Calculated properties

When LiCu$_{7}$O$_{4}$ (No. 12) is calculated with r2SCAN, the mean bond length between the Li site and its 2 nearest neighbours is 1.805 angstrom.